* Y<sub>3</sub>IrPtIn<sub>3</sub> [#174]: r²SCAN imaginary dielectric function ε<sub>2</sub> (interband only) at 3 eV 12, imaginary dielectric function ε<sub>2</sub> (interband only) at 5 eV 6.7